Task: estimate the PET-OMAD-S (machine-learned potential) result for rock salt strontia [No. 225].
Answer: Poisson's ratio from the Hill-averaged bulk and shear moduli 0.239, longitudinal sound speed in the polycrystalline material 5.641 km/s, S-wave velocity of the polycrystalline material 3.304 km/s and Debye temperature from elastic wave velocities 425.7 K
In the lab, it shows a Poisson's ratio of 0.21, a longitudinal speed of sound of 5.674 km/s (300 K, Hill average of single-crystal elastic constants), a transverse speed of sound of 3.43 km/s (rock salt, single crystal, 300 K, Hill average from single-crystal constants, ultrasonic pulse) and a Debye temperature of 446 K (rock salt, calorimetric, from very high temperature heat capacity).

Task: estimate the PET-OMat-S (machine-learned potential) result for hexagonal magnesium diboride (at 10 GPa) (remark: without LO-TO splitting).
Answer: highest-frequency Γ mode without LO–TO splitting 720 cm⁻¹

Q: What does optB88-vdW give for rhombohedral CaTl [No. 166]?
A: The N(E) within ~0.4 eV of E_F is 0.511 states/eV per atom.

Task: estimate the PBEsol result for hexagonal TiMoAlC [No. 186].
Answer: enthalpy of formation -0.6 eV per atom

Task: estimate the PBEsol result for tetragonal ordered ZnSe₀.₂₅Te₀.₇₅ [No. 115].
Answer: theoretical minimum direct band gap 1.061 eV

Task: estimate the GW (G0W0@PBE) result for cubic dicopper oxide (Cu₂O) [No. 224] (at 15 GPa).
Answer: theoretical minimum direct band gap 0.770 eV
Experimentally, Cu2O (cuprite, Pn-3m) at ambient pressure has a band gap of 2.1 eV.

Q: What does PBEsol give for hexagonal KZnAs [No. 194] (remark: without LO-TO splitting)?
A: The highest-frequency Γ mode without LO–TO splitting is 243 cm⁻¹.

Q: What does r2SCAN give for YAlN2 [P3m1] (-3% biaxial strain in the (0001) plane)?
A: The CBM effective mass is 0.27 mₑ.